r²SCAN+rVV10 gives Cu2SeS in R3m an unscreened plasma frequency along a of 4.32 eV, a plasma frequency along the b axis of 4.32 eV, a c-axis plasma energy ħω_p of 1.89 eV and a largest principal plasma frequency of 4.32 eV.

r²SCAN+rVV10 predicts that Bi2As in No. 74 has an unscreened plasma frequency along a of 2.23 eV, a plasma frequency along the b axis of 4.68 eV, a c-axis plasma energy ħω_p of 2.20 eV and a largest principal plasma frequency of 4.68 eV.

r²SCAN+rVV10 predicts that beta-pyrochlore CsW2O6 has an unscreened plasma frequency along a of 1.01 eV, a plasma frequency along the b axis of 1.01 eV, a c-axis plasma energy ħω_p of 1.01 eV and a largest principal plasma frequency of 1.01 eV.

r²SCAN+rVV10 gives HgGa2 in No. 164 an unscreened plasma frequency along a of 9.85 eV, a plasma frequency along the b axis of 9.85 eV, a c-axis plasma energy ħω_p of 8.54 eV and a largest principal plasma frequency of 9.85 eV.

r²SCAN+rVV10 predicts that BiSb in I4mm has an unscreened plasma frequency along a of 2.03 eV, a plasma frequency along the b axis of 2.03 eV, a c-axis plasma energy ħω_p of 0.48 eV and a largest principal plasma frequency of 2.03 eV.

r²SCAN+rVV10 gives BaMo3Te3 in No. 176 an unscreened plasma frequency along a of 0.79 eV, a plasma frequency along the b axis of 0.79 eV, a c-axis plasma energy ħω_p of 4.04 eV, a largest principal value of ω_p of 4.04 eV and a ratio of the largest to the intermediate principal plasma frequency of 5.1.

r²SCAN+rVV10 predicts that SbTe in No. 225 has an unscreened plasma frequency along a of 10.52 eV, a plasma frequency along the b axis of 10.52 eV, a c-axis plasma energy ħω_p of 10.52 eV and a largest principal plasma frequency of 10.52 eV.

r²SCAN+rVV10 gives Ge2OF5 in No. 5 an unscreened plasma frequency along a of 3.64 eV, a plasma frequency along the b axis of 3.16 eV, a c-axis plasma energy ħω_p of 3.45 eV and a largest principal plasma frequency of 4.16 eV.

r²SCAN+rVV10 gives Cs4Pd in No. 63 an unscreened plasma frequency along a of 1.81 eV, a plasma frequency along the b axis of 0.75 eV, a c-axis plasma energy ħω_p of 2.62 eV and a largest principal plasma frequency of 2.62 eV.

r²SCAN+rVV10 gives BiMgSe2 in No. 166 an unscreened plasma frequency along a of 5.52 eV, a plasma frequency along the b axis of 5.52 eV, a c-axis plasma energy ħω_p of 1.58 eV and a largest principal plasma frequency of 5.52 eV.

r²SCAN+rVV10 gives In4Se3S2 in C2/m an unscreened plasma frequency along a of 3.60 eV, a plasma frequency along the b axis of 4.68 eV, a c-axis plasma energy ħω_p of 2.93 eV and a largest principal plasma frequency of 4.68 eV.

r²SCAN+rVV10 gives TiCuSn in No. 186 an unscreened plasma frequency along a of 1.37 eV, a plasma frequency along the b axis of 1.37 eV, a c-axis plasma energy ħω_p of 2.95 eV and a largest principal plasma frequency of 2.95 eV.

r²SCAN+rVV10 predicts that SnBi3 in No. 229 has an unscreened plasma frequency along a of 8.22 eV, a plasma frequency along the b axis of 8.22 eV, a c-axis plasma energy ħω_p of 8.22 eV and a largest principal plasma frequency of 8.22 eV.

r²SCAN+rVV10 gives Sc3Se4 in No. 12 an unscreened plasma frequency along a of 2.83 eV, a plasma frequency along the b axis of 3.44 eV, a c-axis plasma energy ħω_p of 2.96 eV and a largest principal plasma frequency of 3.44 eV.

r²SCAN+rVV10 gives PbBi3Sb6 in R3m an unscreened plasma frequency along a of 3.56 eV, a plasma frequency along the b axis of 3.56 eV, a c-axis plasma energy ħω_p of 2.79 eV and a largest principal plasma frequency of 3.56 eV.

r2SCAN gives CsLaNi4P4 in P4/nmm an unscreened plasma frequency along a of 4.93 eV, a plasma frequency along the b axis of 4.93 eV, a c-axis plasma energy ħω_p of 0.24 eV and a ratio of the second-smallest to the smallest plasma frequency of 16.4.

r²SCAN+rVV10 gives Au3Sn2 in R-3m an unscreened plasma frequency along a of 8.48 eV, a plasma frequency along the b axis of 8.48 eV, a c-axis plasma energy ħω_p of 7.61 eV and a largest principal plasma frequency of 8.48 eV.

r²SCAN+rVV10 predicts that TiWO4 in No. 12 has an unscreened plasma frequency along a of 0.65 eV, a plasma frequency along the b axis of 0.75 eV, a c-axis plasma energy ħω_p of 0.89 eV and a largest principal plasma frequency of 0.89 eV.

r²SCAN+rVV10 predicts that InTe3 in No. 229 has an unscreened plasma frequency along a of 7.65 eV, a plasma frequency along the b axis of 7.65 eV, a c-axis plasma energy ħω_p of 7.65 eV and a largest principal plasma frequency of 7.65 eV.

r²SCAN+rVV10 gives PbBi3 in R-3m an unscreened plasma frequency along a of 4.77 eV, a plasma frequency along the b axis of 4.77 eV, a c-axis plasma energy ħω_p of 5.66 eV and a largest principal plasma frequency of 5.66 eV.

r²SCAN+rVV10 predicts that BiGe2O6 in No. 162 has an unscreened plasma frequency along a of 2.65 eV, a plasma frequency along the b axis of 2.65 eV, a c-axis plasma energy ħω_p of 3.43 eV and a largest principal plasma frequency of 3.43 eV.

r²SCAN+rVV10 predicts that bismuth monotelluride in No. 225 has an unscreened plasma frequency along a of 10.37 eV, a plasma frequency along the b axis of 10.37 eV, a c-axis plasma energy ħω_p of 10.37 eV and a largest principal plasma frequency of 10.37 eV.

r²SCAN+rVV10 predicts that Li3SrTa4O12 in No. 204 has an unscreened plasma frequency along a of 2.74 eV, a plasma frequency along the b axis of 2.74 eV, a c-axis plasma energy ħω_p of 2.74 eV and a largest principal plasma frequency of 2.74 eV.

r²SCAN+rVV10 gives Cs6PdH2 in No. 164 an unscreened plasma frequency along a of 2.37 eV, a plasma frequency along the b axis of 2.37 eV, a c-axis plasma energy ħω_p of 0.83 eV and a largest principal plasma frequency of 2.37 eV.

r²SCAN+rVV10 predicts that HgSn2As2 in R-3m has an unscreened plasma frequency along a of 5.77 eV, a plasma frequency along the b axis of 5.77 eV, a c-axis plasma energy ħω_p of 4.32 eV and a largest principal plasma frequency of 5.77 eV.

r²SCAN+rVV10 predicts that Bi2TeSe in No. 166 has an unscreened plasma frequency along a of 8.15 eV, a plasma frequency along the b axis of 8.15 eV, a c-axis plasma energy ħω_p of 5.93 eV and a largest principal plasma frequency of 8.15 eV.

r²SCAN+rVV10 predicts that Ca2AlGeO6 in Fm-3m has an unscreened plasma frequency along a of 2.59 eV, a plasma frequency along the b axis of 2.59 eV, a c-axis plasma energy ħω_p of 2.59 eV and a largest principal plasma frequency of 2.59 eV.

r²SCAN+rVV10 predicts that SnBiSb2 in No. 166 has an unscreened plasma frequency along a of 8.27 eV, a plasma frequency along the b axis of 8.27 eV, a c-axis plasma energy ħω_p of 8.67 eV and a largest principal plasma frequency of 8.67 eV.

r²SCAN+rVV10 predicts that yttrium monotelluride in No. 194 has an unscreened plasma frequency along a of 3.15 eV, a plasma frequency along the b axis of 3.15 eV, a c-axis plasma energy ħω_p of 4.11 eV and a largest principal plasma frequency of 4.11 eV.

r2SCAN gives KTa2RuSe3 in P21/m an unscreened plasma frequency along a of 0.28 eV, a plasma frequency along the b axis of 2.93 eV, a c-axis plasma energy ħω_p of 0.29 eV and a plasma energy ratio ħω_p(highest)/ħω_p(middle) from the r2SCAN meta-GGA of 9.8.

r²SCAN+rVV10 gives CsCl-type CuBe an unscreened plasma frequency along a of 9.75 eV, a plasma frequency along the b axis of 9.75 eV, a c-axis plasma energy ħω_p of 9.75 eV and a largest principal plasma frequency of 9.75 eV.

r²SCAN+rVV10 predicts that rutile NbO2 in P42/mnm has an unscreened plasma frequency along a of 3.10 eV, a plasma frequency along the b axis of 3.10 eV, a c-axis plasma energy ħω_p of 6.71 eV and a largest principal plasma frequency of 6.71 eV.